DFT results

compound, symmetry, method, largest longitudinal piezoelectric stress coefficient [C/m²], largest longitudinal piezoelectric strain coefficient [pC/N], largest longitudinal piezoelectric voltage coefficient [mV m/N], largest piezoelectric shear coefficient [pC/N], hydrostatic piezoelectric coefficient [pC/N], largest coupling of a longitudinal thickness vibration [%]
trigonal PbNaRbF6, P312, r2SCAN, 0.06, 2.5, 61.6, 5.7, 0.0, 0.2